First-principles data

r2SCAN+rVV10//rev-vdW-DF2 gives the decomposition of adsorbed SiHCl3 to adsorbed SiCl3 and adsorbed H on silicon-terminated C54 TiSi2(111) with 10.3 preadsorbed chlorine atoms per square nanometer (1.36 nm² cell) (remark: the same calculation in rev-vdW-DF2 missed its lab check on clean surfaces' barriers; the layer has a lower arrangement that the search missed; the barrier may be too high, as the path starts above the reactants' lowest state; the surface itself rearranges; counts from the reactant's rearranged layer; the top may be too high, as its layer is in a higher form than the reactant's; may include a further rebuilding of the surface; a lower path, on which other bonds change too, may exist; the clean surface's value is doubtful) a change in transition-state energy from the clean surface, with both energies relative to the gas of 1.94 eV. r2SCAN predicts that F at the Σ13 (510) symmetric tilt grain boundary about [001] in bcc W (most stable interstitial site, one solute atom per 0.77 nm²) (remark: this method missed its lab check) has an E_seg relative to a substitutional site in bulk W (negative if bound) of -3.70 eV. optB86b-vdW on r2SCAN geometries predicts that rhodium on the aluminum site (Rh_Al) in PtAl2 (space group No. 225) (remark: not checked against measurements) has a solution energy of Rh relative to bulk Rh and bulk Al of 1.35 eV. rev-vdW-DF2//r2SCAN+rVV10 gives ZrCp(NMe2)3 adsorbed on bare hexagonal La2O3(0001) (coverage 0.83 per nm², intact) (remark: not checked against measurements) an E_ads (negative for stable adsorption) of -1.85 eV.